Computed values

Ga₂AlPSb₂ (space group I4̄m2, no. 119)
functional: HSE06@PBE
computed smallest direct gap: 1.218 eV